{"formula": "ordered Ga0.8Al0.2Sb", "sg": "R3m", "xc": "r²SCAN+rVV10", "electrons per atom (filled shells, Ga 4s)": 1.1, "band centre from the valence band top (filled shells, Ga 4s) [eV]": -6.97, "electrons per atom (filled shells, Ga 4p)": 2.0, "electrons per atom (filled shells, Al 3p)": 1.9, "electrons per atom (filled shells, Sb 5s)": 1.4, "band centre from the valence band top (filled shells, Sb 5s) [eV]": -9.66}
{"formula": "potassium silver gold chloride (K3AgAu2Cl9)", "sg": "P-3m1", "xc": "r²SCAN+rVV10", "electrons per atom (filled shells, K 3p)": 6.0, "band centre from the Fermi level (filled shells, K 3p) [eV]": -13.25, "electrons per atom (filled shells, Ag 4d)": 9.6, "band centre from the Fermi level (filled shells, Ag 4d) [eV]": -3.47, "electrons per atom (filled shells, Au 5d)": 9.3, "band centre from the Fermi level (filled shells, Au 5d) [eV]": -3.95}
{"formula": "MgAu2Bi", "sg": "P4/mmm", "xc": "DFT-r2SCAN", "electrons per atom (filled shells, Au 5d)": 9.8, "band centre from the Fermi level (filled shells, Au 5d) [eV]": -4.77, "electrons per atom (filled shells, Bi 6s)": 2.0, "band centre from the Fermi level (filled shells, Bi 6s) [eV]": -10.95, "electrons per atom (filled shells, Bi 6p)": 3.4, "band centre from the Fermi level (filled shells, Bi 6p) [eV]": -3.31}
{"formula": "Sc5Au2In4", "sg": "Pbam", "xc": "DFT-r2SCAN", "electrons per atom (filled shells, In 5p)": 2.5, "band centre from the Fermi level (filled shells, In 5p) [eV]": -2.67}